DFT results

crystal, space group, case, theory, result
ZrFeCo4, "F-43m, cubic", "neutral antisite iron on the cobalt sublattice, 24-atom simulation cell", vdW-DF-cx, density of states within about 0.4 eV of the Fermi level 1.259 states/eV per atom; spin polarisation near the Fermi level -62.12 %; net spin moment of the cell 30.89 μB; largest spin moment on one atom 2.774 μB
TiAgCuAl9, P4mm, "neutral Al vacancy (next to 8 Al, 2 Cu and 2 Ti), 24-atom cell", DFT (LDA), density of states within about 0.4 eV of the Fermi level 0.479 states/eV per atom
TiNb7, "I4/mmm, tetragonal", -, DFT-PBEsol, density of states within about 0.4 eV of the Fermi level 1.483 states/eV per atom
Pd2AuSi4, R-3m, "neutral Pd vacancy, 28-atom cell", DFT (r2SCAN), density of states within about 0.4 eV of the Fermi level 0.307 states/eV per atom